{"formula": "Sn5SiGe6", "sg": "P3m1", "xc": "PET-OMat-S (machine-learned potential)", "B0 [GPa]": 47}
{"formula": "Pb5S4Se(110) surface", "sg": "I4/mmm", "case": "5.9 Å thick film", "xc": "LDA", "electron affinity χ [eV]": 3.27}
{"formula": "TiTaCN(11-20) surface", "sg": "R3m", "case": "4.6 Å thick film", "xc": "SevenNet-0 (machine-learned potential)", "γ_surf [J/m^2]": 2.63}
{"formula": "Ti2AlN MAX phase", "xc": "r2SCAN", "cell volume per atom [Å^3/atom]": 13.1}